Calculated properties

Rh(hfac)(CO)2 + HCl → RhH(hfac)Cl(CO)2 (gas phase, oxidative addition), hfac: hexafluoroacetylacetonate
functional: transition-state theory with Eckart tunneling on PW6B95-D3(BJ)//ωB97X-D3(BJ)
remark: the same calculation in ωB97M-V missed its lab check on rates; may be far slower at low pressure
log10 of the rate constant in cm³ molecule⁻¹ s⁻¹ (100 °C, high-pressure limit): -26.7
log10 of the rate constant in cm³ molecule⁻¹ s⁻¹ (200 °C, high-pressure limit): -23.8
log10 of the rate constant in cm³ molecule⁻¹ s⁻¹ (300 °C, high-pressure limit): -21.9
log10 of the rate constant in cm³ molecule⁻¹ s⁻¹ (400 °C, high-pressure limit): -20.6

gas-phase protolysis WHCp2Cl + HCl → WCp2Cl2 + H2
functional: transition-state theory with Eckart tunneling on PW6B95-D3(BJ)//ωB97X-D3(BJ)
remark: the same calculation in ωB97M-V missed its lab check on rates
log10 of the rate constant in cm³ molecule⁻¹ s⁻¹ (100 °C, high-pressure limit): -31.1
log10 of the rate constant in cm³ molecule⁻¹ s⁻¹ (200 °C, high-pressure limit): -27.2
log10 of the rate constant in cm³ molecule⁻¹ s⁻¹ (300 °C, high-pressure limit): -24.6
log10 of the rate constant in cm³ molecule⁻¹ s⁻¹ (400 °C, high-pressure limit): -22.8

gas-phase ligand exchange Ni(acac)2 + SiH(CH3)3 → NiH(acac) + Si(CH3)3(OC(CH3)(CHC(CH3)(O))), acac: acetylacetonate
functional: transition-state theory with Eckart tunneling on PBE0-D3(BJ)//ωB97X-D3(BJ)
remark: not checked against measurements; a ground state's spin is unsure
log10 of the rate constant in cm³ molecule⁻¹ s⁻¹ (100 °C, high-pressure limit): -27.2
log10 of the rate constant in cm³ molecule⁻¹ s⁻¹ (200 °C, high-pressure limit): -24.8
log10 of the rate constant in cm³ molecule⁻¹ s⁻¹ (300 °C, high-pressure limit): -23.3
log10 of the rate constant in cm³ molecule⁻¹ s⁻¹ (400 °C, high-pressure limit): -22.2

gas-phase insertion MoCp2Cl2 + SiCl2 → Mo(SiCl3)Cp2Cl
functional: transition-state theory with Eckart tunneling on r2SCAN-D4//ωB97X-D3(BJ)
remark: the same calculation in ωB97M-V missed its lab check on rates; spin-contaminated; may be far slower at low pressure
log10 of the rate constant in cm³ molecule⁻¹ s⁻¹ (100 °C, high-pressure limit): -14.3
log10 of the rate constant in cm³ molecule⁻¹ s⁻¹ (200 °C, high-pressure limit): -14.7
log10 of the rate constant in cm³ molecule⁻¹ s⁻¹ (300 °C, high-pressure limit): -15.0
log10 of the rate constant in cm³ molecule⁻¹ s⁻¹ (400 °C, high-pressure limit): -15.1

gas-phase ligand transfer Ru(CH2CHCH2)2(1,5-cod) + Si2H6 → RuH(CH2CHCH2)(1,5-cod) + CH2CHCH2SiH2SiH3, cod: 1,5-cyclooctadiene
functional: transition-state theory with Eckart tunneling on r2SCAN-D4//ωB97X-D3(BJ)
remark: not checked against measurements
log10 of the rate constant in cm³ molecule⁻¹ s⁻¹ (100 °C, high-pressure limit): -30.8
log10 of the rate constant in cm³ molecule⁻¹ s⁻¹ (200 °C, high-pressure limit): -27.4
log10 of the rate constant in cm³ molecule⁻¹ s⁻¹ (300 °C, high-pressure limit): -25.1
log10 of the rate constant in cm³ molecule⁻¹ s⁻¹ (400 °C, high-pressure limit): -23.5

the gas-phase ligand exchange BBr3 + Al(C2H5)3 → BBr2CH2CH3 + Al(C2H5)2Br
functional: transition-state theory with Eckart tunneling on ωB97M-V//ωB97X-D3(BJ)
remark: not checked against measurements; overstated, as the saddle lies below the reactants
log10 of the rate constant in cm³ molecule⁻¹ s⁻¹ (100 °C, high-pressure limit): -15.7
log10 of the rate constant in cm³ molecule⁻¹ s⁻¹ (200 °C, high-pressure limit): -15.7
log10 of the rate constant in cm³ molecule⁻¹ s⁻¹ (300 °C, high-pressure limit): -15.7
log10 of the rate constant in cm³ molecule⁻¹ s⁻¹ (400 °C, high-pressure limit): -15.6

protonolysis reaction Hf(CH3O)2(OH)2(g) + H2O(g) → Hf(CH3O)(OH)3(g) + CH3OH(g)
functional: transition-state theory with Eckart tunneling on PBE0-D3(BJ)//ωB97X-D3(BJ)
remark: the same calculation in ωB97M-V missed its lab check on rates; overstated, as the saddle lies below the reactants
log10 of the rate constant in cm³ molecule⁻¹ s⁻¹ (100 °C, high-pressure limit): -12.7
log10 of the rate constant in cm³ molecule⁻¹ s⁻¹ (200 °C, high-pressure limit): -13.0
log10 of the rate constant in cm³ molecule⁻¹ s⁻¹ (300 °C, high-pressure limit): -13.2
log10 of the rate constant in cm³ molecule⁻¹ s⁻¹ (400 °C, high-pressure limit): -13.3

gas-phase protolysis Ru(Me-amd)2(CO)2 + N2H4 → Ru(Me-amd)(NH2NH)(CO)2 + HMe-amd, HMe-amd: N,N'-dimethylacetamidine, Me-amd: N,N'-dimethylacetamidinate
functional: transition-state theory with Eckart tunneling on r2SCAN-D4//ωB97X-D3(BJ)
remark: the same calculation in ωB97M-V missed its lab check on rates; overstated, as the saddle lies below the reactants
log10 of the rate constant in cm³ molecule⁻¹ s⁻¹ (100 °C, high-pressure limit): -14.5
log10 of the rate constant in cm³ molecule⁻¹ s⁻¹ (200 °C, high-pressure limit): -13.0
log10 of the rate constant in cm³ molecule⁻¹ s⁻¹ (300 °C, high-pressure limit): -12.7
log10 of the rate constant in cm³ molecule⁻¹ s⁻¹ (400 °C, high-pressure limit): -12.9

the gas-phase protolysis SiH3CH3 + H2 → SiH4 + CH4
functional: transition-state theory with Eckart tunneling on PBE0-D3(BJ)//ωB97X-D3(BJ)
remark: the same calculation in ωB97M-V missed its lab check on rates
log10 of the rate constant in cm³ molecule⁻¹ s⁻¹ (100 °C, high-pressure limit): -50.8
log10 of the rate constant in cm³ molecule⁻¹ s⁻¹ (200 °C, high-pressure limit): -42.9
log10 of the rate constant in cm³ molecule⁻¹ s⁻¹ (300 °C, high-pressure limit): -37.6
log10 of the rate constant in cm³ molecule⁻¹ s⁻¹ (400 °C, high-pressure limit): -33.7

protonolysis reaction SiF(NH2)3(g) + NH3(g) → Si(NH2)4(g) + HF(g)
functional: transition-state theory with Eckart tunneling on PBE0-D3(BJ)//ωB97X-D3(BJ)
remark: the same calculation in ωB97M-V missed its lab check on rates; part of the path wasn't followed, so the barrier may be higher
log10 of the rate constant in cm³ molecule⁻¹ s⁻¹ (100 °C, high-pressure limit): -27.2
log10 of the rate constant in cm³ molecule⁻¹ s⁻¹ (200 °C, high-pressure limit): -24.5
log10 of the rate constant in cm³ molecule⁻¹ s⁻¹ (300 °C, high-pressure limit): -22.7
log10 of the rate constant in cm³ molecule⁻¹ s⁻¹ (400 °C, high-pressure limit): -21.4

homogeneous gas reaction in which CoH(PF3)3 oxidatively adds Si2H6 to afford CoH(SiH3)2(PF3)3
functional: transition-state theory with Eckart tunneling on ωB97M-V//ωB97X-D3(BJ)
remark: this method missed its lab check on rates; overstated, as the saddle lies below the reactants; may be far slower at low pressure
log10 of the rate constant in cm³ molecule⁻¹ s⁻¹ (100 °C, high-pressure limit): -12.7
log10 of the rate constant in cm³ molecule⁻¹ s⁻¹ (200 °C, high-pressure limit): -13.2
log10 of the rate constant in cm³ molecule⁻¹ s⁻¹ (300 °C, high-pressure limit): -13.6
log10 of the rate constant in cm³ molecule⁻¹ s⁻¹ (400 °C, high-pressure limit): -13.8

the gas-phase ligand exchange WOF4 + Al(C2H5)3 → WO(C2H5)F3 + Al(C2H5)2F
functional: transition-state theory with Eckart tunneling on ωB97M-V//ωB97X-D3(BJ)
remark: not checked against measurements; overstated, as the saddle lies below the reactants
log10 of the rate constant in cm³ molecule⁻¹ s⁻¹ (100 °C, high-pressure limit): -10.8
log10 of the rate constant in cm³ molecule⁻¹ s⁻¹ (200 °C, high-pressure limit): -11.7
log10 of the rate constant in cm³ molecule⁻¹ s⁻¹ (300 °C, high-pressure limit): -12.3
log10 of the rate constant in cm³ molecule⁻¹ s⁻¹ (400 °C, high-pressure limit): -12.7

protonolysis reaction Hf(OH)3F(g) + H2O(g) → Hf(OH)4(g) + HF(g)
functional: transition-state theory with Eckart tunneling on r2SCAN-D4//ωB97X-D3(BJ)
remark: the same calculation in ωB97M-V missed its lab check on rates
log10 of the rate constant in cm³ molecule⁻¹ s⁻¹ (100 °C, high-pressure limit): -17.4
log10 of the rate constant in cm³ molecule⁻¹ s⁻¹ (200 °C, high-pressure limit): -15.6
log10 of the rate constant in cm³ molecule⁻¹ s⁻¹ (300 °C, high-pressure limit): -14.5
log10 of the rate constant in cm³ molecule⁻¹ s⁻¹ (400 °C, high-pressure limit): -13.9

gas-phase oxidative addition MoHCp(CO)2 + CH3CH2I → MoH(C2H5)CpI(CO)2
functional: transition-state theory with Eckart tunneling on PW6B95-D3(BJ)//ωB97X-D3(BJ)
remark: the same calculation in ωB97M-V missed its lab check on rates; may be far slower at low pressure; backside and radical paths weren't searched
log10 of the rate constant in cm³ molecule⁻¹ s⁻¹ (100 °C, high-pressure limit): -18.3
log10 of the rate constant in cm³ molecule⁻¹ s⁻¹ (200 °C, high-pressure limit): -17.7
log10 of the rate constant in cm³ molecule⁻¹ s⁻¹ (300 °C, high-pressure limit): -17.3
log10 of the rate constant in cm³ molecule⁻¹ s⁻¹ (400 °C, high-pressure limit): -17.0

bimolecular gas-phase insertion step SiHCl + SiCl(CH3)3 → CH3SiHClSiCl(CH3)CH3
functional: transition-state theory with Eckart tunneling on CCSD(T)//ωB97X-D3(BJ)
remark: the same calculation in ωB97M-V missed its lab check on rates; may be far slower at low pressure
log10 of the rate constant in cm³ molecule⁻¹ s⁻¹ (100 °C, high-pressure limit): -25.3
log10 of the rate constant in cm³ molecule⁻¹ s⁻¹ (200 °C, high-pressure limit): -23.1
log10 of the rate constant in cm³ molecule⁻¹ s⁻¹ (300 °C, high-pressure limit): -21.7
log10 of the rate constant in cm³ molecule⁻¹ s⁻¹ (400 °C, high-pressure limit): -20.7

protonolysis reaction ZrCl2F2(g) + HF(g) → ZrClF3(g) + HCl(g)
functional: transition-state theory with Eckart tunneling on CCSD(T)//ωB97X-D3(BJ)
remark: the same calculation in ωB97M-V missed its lab check on rates; overstated, as the saddle lies below the reactants; its basis overbinds saddles with such heavy atoms, so the barrier is probably too low
log10 of the rate constant in cm³ molecule⁻¹ s⁻¹ (100 °C, high-pressure limit): -12.9
log10 of the rate constant in cm³ molecule⁻¹ s⁻¹ (200 °C, high-pressure limit): -12.9
log10 of the rate constant in cm³ molecule⁻¹ s⁻¹ (300 °C, high-pressure limit): -12.9
log10 of the rate constant in cm³ molecule⁻¹ s⁻¹ (400 °C, high-pressure limit): -12.8

gas-phase reaction of MoF5 with CH3CH(CH3)OH to form Mo(CH3CH(CH3)O)F4 by proton transfer and HF elimination
functional: transition-state theory with Eckart tunneling on r2SCAN-D4//ωB97X-D3(BJ)
remark: the same calculation in ωB97M-V missed its lab check on rates; overstated, as the saddle lies below the reactants
log10 of the rate constant in cm³ molecule⁻¹ s⁻¹ (100 °C, high-pressure limit): -10.5
log10 of the rate constant in cm³ molecule⁻¹ s⁻¹ (200 °C, high-pressure limit): -11.6
log10 of the rate constant in cm³ molecule⁻¹ s⁻¹ (300 °C, high-pressure limit): -12.2
log10 of the rate constant in cm³ molecule⁻¹ s⁻¹ (400 °C, high-pressure limit): -12.7

gas-phase ligand exchange Hf(N(CH3)2)4 + SiH2Cl2 → Hf(N(CH3)2)3Cl + SiH2ClN(CH3)2
functional: transition-state theory with Eckart tunneling on r2SCAN-D4//ωB97X-D3(BJ)
remark: not checked against measurements; a far lower saddle may exist; overstated, as the saddle lies below the reactants
log10 of the rate constant in cm³ molecule⁻¹ s⁻¹ (100 °C, high-pressure limit): -11.5
log10 of the rate constant in cm³ molecule⁻¹ s⁻¹ (200 °C, high-pressure limit): -12.5
log10 of the rate constant in cm³ molecule⁻¹ s⁻¹ (300 °C, high-pressure limit): -13.2
log10 of the rate constant in cm³ molecule⁻¹ s⁻¹ (400 °C, high-pressure limit): -13.6

gas-phase abstraction Rh(EtCp)(chd) + OH → Rh(cyclo[C(CH2CH2)CHCHCHCH])(chd) + H2O, chd: 1,3-cyclohexadiene
functional: transition-state theory with Eckart tunneling on PBE0-D3(BJ)//ωB97X-D3(BJ)
remark: not checked against measurements; overstated, as the saddle lies below the reactants
log10 of the rate constant in cm³ molecule⁻¹ s⁻¹ (100 °C, high-pressure limit): -10.9
log10 of the rate constant in cm³ molecule⁻¹ s⁻¹ (200 °C, high-pressure limit): -11.4
log10 of the rate constant in cm³ molecule⁻¹ s⁻¹ (300 °C, high-pressure limit): -11.7
log10 of the rate constant in cm³ molecule⁻¹ s⁻¹ (400 °C, high-pressure limit): -11.9

protonolysis reaction MoBr4(g) + HCl(g) → MoBr3Cl(g) + HBr(g)
functional: transition-state theory with Eckart tunneling on PBE0-D3(BJ)//ωB97X-D3(BJ)
remark: the same calculation in ωB97M-V missed its lab check on rates; part of the path wasn't followed, so the barrier may be higher
log10 of the rate constant in cm³ molecule⁻¹ s⁻¹ (100 °C, high-pressure limit): -20.7
log10 of the rate constant in cm³ molecule⁻¹ s⁻¹ (200 °C, high-pressure limit): -18.9
log10 of the rate constant in cm³ molecule⁻¹ s⁻¹ (300 °C, high-pressure limit): -17.6
log10 of the rate constant in cm³ molecule⁻¹ s⁻¹ (400 °C, high-pressure limit): -16.7

the gas-phase ligand exchange Ga(C2H5)3 + SiCl(CH3)3 → Ga(C2H5)2Cl + Si(CH2CH3)(CH3)3
functional: transition-state theory with Eckart tunneling on PBE0-D3(BJ)//ωB97X-D3(BJ)
remark: not checked against measurements
log10 of the rate constant in cm³ molecule⁻¹ s⁻¹ (100 °C, high-pressure limit): -31.6
log10 of the rate constant in cm³ molecule⁻¹ s⁻¹ (200 °C, high-pressure limit): -28.3
log10 of the rate constant in cm³ molecule⁻¹ s⁻¹ (300 °C, high-pressure limit): -26.2
log10 of the rate constant in cm³ molecule⁻¹ s⁻¹ (400 °C, high-pressure limit): -24.7

the gas-phase protolysis RhCl3 + (CH3)2NNH2 → Rh(CH3N(CH3)NH)Cl2 + HCl
functional: transition-state theory with Eckart tunneling on PW6B95-D3(BJ)//ωB97X-D3(BJ)
remark: the same calculation in ωB97M-V missed its lab check on rates; in ωB97M-V at 300 °C it's limited by collisions, so only an upper bound; a ground state's spin is unsure; overstated, as the saddle lies below the reactants
log10 of the rate constant in cm³ molecule⁻¹ s⁻¹ (100 °C, high-pressure limit): -9.5
log10 of the rate constant in cm³ molecule⁻¹ s⁻¹ (200 °C, high-pressure limit): -9.4
log10 of the rate constant in cm³ molecule⁻¹ s⁻¹ (300 °C, high-pressure limit): -9.4
log10 of the rate constant in cm³ molecule⁻¹ s⁻¹ (400 °C, high-pressure limit): -9.4

protonolysis reaction MoF5(g) + CH3OH(g) → Mo(CH3O)F4(g) + HF(g)
functional: transition-state theory with Eckart tunneling on PW6B95-D3(BJ)//ωB97X-D3(BJ)
remark: the same calculation in ωB97M-V missed its lab check on rates; overstated, as the saddle lies below the reactants
log10 of the rate constant in cm³ molecule⁻¹ s⁻¹ (100 °C, high-pressure limit): -12.6
log10 of the rate constant in cm³ molecule⁻¹ s⁻¹ (200 °C, high-pressure limit): -13.0
log10 of the rate constant in cm³ molecule⁻¹ s⁻¹ (300 °C, high-pressure limit): -13.2
log10 of the rate constant in cm³ molecule⁻¹ s⁻¹ (400 °C, high-pressure limit): -13.3

vapor-phase conversion of HfI4 and GeH4 into HfHI3 and GeH3I by exchange of ligands
functional: transition-state theory with Eckart tunneling on PBE0-D3(BJ)//ωB97X-D3(BJ)
remark: not checked against measurements
log10 of the rate constant in cm³ molecule⁻¹ s⁻¹ (100 °C, high-pressure limit): -29.1
log10 of the rate constant in cm³ molecule⁻¹ s⁻¹ (200 °C, high-pressure limit): -25.8
log10 of the rate constant in cm³ molecule⁻¹ s⁻¹ (300 °C, high-pressure limit): -23.6
log10 of the rate constant in cm³ molecule⁻¹ s⁻¹ (400 °C, high-pressure limit): -22.0